DFT results

Crystal	Symmetry	Method	Result
Cu2Ga4O7	C2/m	r²SCAN+U	cell volume per atom 10.9 Å³ per atom
PaSiSe	I4/mmm	DFT-r2SCAN	cell volume per atom 21.4 Å³ per atom
CsBa2La4Al3Ti2Ta2O22	P21/c	DFT-r2SCAN	crystallographic density Dx 6.55 g cm⁻³; energy above the convex hull of competing phases 2 meV/atom; atomization energy per atom 6.75 eV atom⁻¹
CuAlTe2	I-42d	HSE06 with spin-orbit coupling where it matters, averaged at 300 K	average effective mass of holes with the HSE06 hybrid functional 0.49 m0